Computed values

According to DFT-r2SCAN, monoclinic MgP4 (magnesium tetraphosphide) (space group P21/c, no. 14) has a magnesium electric field gradient (V_zz) of 1.92 ×10²¹ V/m², a magnesium electric field gradient (EFG) asymmetry parameter of 0.26, a Mg quadrupolar coupling constant C_Q (absolute value) of 9.26 MHz and a highest nuclear quadrupole resonance frequency of magnesium of 2.74 MHz.